[DFT (PBEsol)] Ga8As7Sb (Cm), Zn substituting for Ga (site 4 of 8), 1 in 24: a-axis lattice constant = 7.010 angstrom, b = 4.048 angstrom, cell length c = 26.71 angstrom, mean distance between the dopant and its 4 nearest neighbours = 2.438 angstrom, per-atom volume change ΔV/V_0 = -0.567 %